* AgZn2AlSe4 (space group I-42m), (100) surface, 14.4 Å film: HSE06 theoretical bandgap 1.83 eV
* SrPtGa3 (space group Cmcm), (100) surface, 9.4 Å film: HSE06 (remark: doubtful: it includes the strain energy of another functional's geometry) γ_surf 1.15 J/m²
* face-centered cubic gold: r2SCAN (remark: doubtful) density of states within about 0.4 eV of the Fermi energy 0.343 states/eV per atom
* Ag7 Al5 Y1 (space group C2), neutral missing silver atom (next to 5 Ag, 5 Al and 2 Y), 26-atom cell, μi = μi(pure element): TM (remark: doubtful: it includes the strain energy of another functional's geometry) ΔEf 1.29 eV
* C6 Ti5 Zr1 (space group P-3m1), neutral missing titanium atom (site 2 of 3), cell size N_atoms = 48: LDA (remark: doubtful: the cell's symmetry or starting geometry may have kept it from a lower structure) density of states within about 0.4 eV of the Fermi energy 0.248 states/eV per atom
* CoPt2 (space group I41/amd), (001) surface, 22.9 Å film: MEAM (force field) γ_surf 2.26 J/m²
* Bi1 Sc4 Se1 Te2 (space group P2/m), antimony-for-bismuth substitution, site fraction 1/4: PBEsol density of states within about 0.4 eV of the Fermi energy 0.555 states/eV per atom
* CaSe2O5 (calcium pyroselenite) (space group C2/c), neutral copper in an interstitial position, 32-atom cell, μi = μi(pure element): HSE06 ΔEf 1.61 eV
* Al1 Co1 Ni1 Pt1 (space group R3m), (11-20) surface, film thickness 5.4 Å: HSE06 theoretical bandgap 0.00 eV
* Co2 Ta1 Te3 (space group P21/m): rev-vdW-DF2 formation enthalpy -0.23 eV per atom
* Ge2 K2 O7 Sr2 (space group P-3): MACE-MPA-0 (machine-learned potential) formation enthalpy -2.12 eV per atom
* P4 Pd2 Sr1 (space group I4/mmm), (100) surface, film thickness 13.8 Å: PBEsol theoretical bandgap 0.00 eV
* Ge2 Ir2 Nd1 (space group P4/nmm): PET-OMat-S (machine-learned potential) formation enthalpy -0.77 eV per atom
* Co1 Ge1 Zr1 (space group P4/nmm), (001) surface, film thickness 19.2 Å: TM workfunction 3.07 eV
* TiSiO4 (titanium orthosilicate) (space group P-421m), (001) surface, film thickness 11.4 Å: r2SCAN electron affinity (EA) 3.22 eV
* Ge3 Mo1 Nb4 (space group C2/c), neutral antisite germanium on the molybdenum sublattice, 32-atom cell, μi = μi(pure element): HSE06 (remark: doubtful: it includes the strain energy of another functional's geometry) ΔEf 1.25 eV